Simulation summary

CsTl2UBr6 (space group P21/c) / r²SCAN+U / energy above hull 30 meV/atom / density 5.08 g/cm³
CrHfN<sub>2</sub> (space group R-3m) / r2SCAN meta-GGA / nearest neighbours (Cr–N) 2.13 Å / nearest neighbours (Hf–N) 2.21 Å
VCoNi<sub>6</sub> (space group Amm2) / r2SCAN meta-GGA / mean Bader charge (V) 1.13 e / mean Bader charge (Co) -0.02 e / mean Bader charge (Ni) -0.19 e
ordered In<sub>3.5</sub>Ga<sub>1.5</sub>Sn (space group P2/m) / r2SCAN meta-GGA / colour CIELAB (L*) 91 / colour CIELAB (a*) 0.00 / colour CIELAB (b*) -1 / colour CIELAB (C*) 1
SbCl<sub>5</sub> (space group P6<sub>3</sub>/mmc) / r²SCAN+rVV10 / field gradient Vzz (Sb) -5.38 ×10²¹ V/m² / field gradient's asymmetry (Sb) 0.00 / quadrupole coupling size (Sb) 70.6 MHz / highest NQR line (Sb) 21.2 MHz
Ca<sub>2</sub>Ir<sub>2</sub>InSn<sub>3</sub> (space group Cm) / r2SCAN meta-GGA / shear modulus 42.1 GPa / Young's modulus 108 GPa / Poisson ratio 0.28 / density 8.72 g/cm³ / hydrostatic bulk modulus 82.2 GPa / universal anisotropy index 0.75
HfCo<sub>4</sub>Cu (space group F-43m) / r2SCAN meta-GGA / states at the Fermi level 1.02 per eV per atom
Ir<sub>2</sub>HfIn (space group I4/mmm) / r2SCAN meta-GGA / width of hyperbolic range 1.50 eV / mean interband ε2 from 800 to 2500 nm 8.2
Na<sub>3</sub>PrPm<sub>2</sub>S<sub>6</sub> (space group C2/m) / r²SCAN shifted to the HSE06 gap (remark: 4f levels left out) / onset of direct absorption at 1 per μm 3.69 eV / computed onset above band gap 0.61 eV / onset of direct absorption at 10 per μm 3.75 eV / direct absorption at 589 nm 0.00 per μm / efficiency of an ideal solar cell 0.5 μm thick by direct absorption 0.5 %
HfMnAu<sub>4</sub> (space group P4/mmm) / r2SCAN meta-GGA / states at the Fermi level 0.34 per eV per atom
Nb<sub>6</sub>InBi (space group Pm-3) / r2SCAN meta-GGA / site moments (Nb) 0.06 μB
Co<sub>2</sub>P<sub>3</sub>O<sub>10</sub> (space group P-1) / r²SCAN+U / computed least direct gap 0.54 eV
Gd<sub>3</sub>MgAlS<sub>7</sub> (space group P6<sub>3</sub>), 155Gd Mössbauer resonance / r2SCAN meta-GGA / isomer shift against a source in SmPd3 (Gd) 0.57 mm/s / quadrupole coupling (Gd) -4.91 mm/s / field gradient Vzz (Gd) -11.2 ×10²¹ V/m² / field gradient's asymmetry (Gd) 0.25
ScTi<sub>2</sub>Pd<sub>8</sub> (space group C2/m) / r2SCAN meta-GGA / absorption of a small sphere in water (400 to 700 nm) 10 μm²/μm³ / absorption of a small sphere in water (700 to 1350 nm) 4.5 μm²/μm³
Rb2Sc2PaTe6 (space group C2/m) / r²SCAN+rVV10 / net moment 0.09 μB per atom
K<sub>3</sub>InI<sub>4</sub> (space group Cmmm) / r²SCAN+rVV10 / energy of formation -1.38 eV per atom
LaTiAsO (space group P4/nmm) / r2SCAN meta-GGA / quadrupole coupling size (Ti) 31.9 MHz / highest NQR line (Ti) 6.83 MHz / field gradient Vzz (As) 2.05 ×10²¹ V/m² / field gradient's asymmetry (As) 0.00 / quadrupole coupling size (As) 15.5 MHz / highest NQR line (As) 7.73 MHz
K<sub>3</sub>NbTe<sub>2</sub>S<sub>2</sub> (space group Fmm2) / r²SCAN+rVV10 / hole mass (along b) 0.51 m_e / hole mass (along c) 0.77 m_e / hole mass (along a) 6.5 m_e
Cd2PdNpO6 (space group C2/m) / HSE06 hybrid DFT / computed least direct gap 2.48 eV
CsPdNpSe3 (space group Cmcm) / r²SCAN+rVV10 / states at the Fermi level 0.43 per eV per atom
C<sub>17</sub>H<sub>20</sub>N<sub>2</sub> (space group P2<sub>1</sub>) / r²SCAN+rVV10 shifted to the HSE06 gap / refractive index at 589 nm (at 42° from a) 1.69 / refractive index at 589 nm (along b) 1.88 / refractive index at 589 nm (at 43° from c) 2.14
C30H34P2S2 (space group P1) / r²SCAN+rVV10 / energy above hull 122 meV/atom / cohesive energy 4.81 eV/atom / density 1.30 g/cm³
HfPt4Al3 (space group R-3m) / r2SCAN meta-GGA / mean Bader basin volume (Hf) 13.2 Å³ / mean Bader basin volume (Pt) 24.1 Å³ / mean Bader basin volume (Al) 5.1 Å³
TaPd<sub>2</sub>Cu<sub>2</sub> (space group C2/m) / r2SCAN meta-GGA / permittivity at 633 nm (ε1) 3.7 / permittivity at 633 nm (ε2) 26
Pd<sub>2</sub>VTe<sub>3</sub> (space group P2<sub>1</sub>/m) / r²SCAN+rVV10 / net moment 0.00 μB per atom
NaInSn2I6 (space group R3) / r²SCAN+rVV10 / field gradient Vzz (Na) 0.065 ×10²¹ V/m² / field gradient's asymmetry (Na) 0.00 / quadrupole coupling size (Na) 0.164 MHz / highest NQR line (Na) 0.082 MHz / field gradient Vzz (In) 1.15 ×10²¹ V/m² / field gradient's asymmetry (In) 0.00
La2Ag2As3 (space group C2/m) / r2SCAN meta-GGA / hole mass (along b) 0.16 m_e / hole mass (at 9° from c) 0.62 m_e / hole mass (at 9° from the normal to the bc plane) 1.2 m_e
SrCa<sub>12</sub>Ag<sub>6</sub> (space group Im-3) / r2SCAN meta-GGA / interband ε2 (3 eV) 2.6 / interband ε2 (5 eV) 2.4
CeNiSn<sub>3</sub> (space group Cmmm) / r2SCAN meta-GGA / resistivity times mean free path along worst axis 94.6 ×10⁻¹⁶ Ω m²
Rb<sub>4</sub>Y<sub>3</sub>InO<sub>8</sub> (space group R-3m) / r²SCAN + SOC / valence spin splitting 0.00 meV / valence spin splitting coefficient α 0.00 eV Å / conduction spin splitting 0.00 meV / conduction spin splitting coefficient α 0.00 eV Å
ScZrTa2C4 (space group I4/mmm) / r2SCAN meta-GGA / mean interband ε2 from 800 to 2500 nm 8.8
MnCoSb<sub>2</sub> (space group Pmma) / r2SCAN meta-GGA / largest spin moment within a sphere 3.65 μB / mean spin splitting in the top 1 eV of filled states 0.065 eV / mean spin splitting in the bottom 1 eV of empty states 0.11 eV / best other order less best altermagnet 16 meV per magnetic atom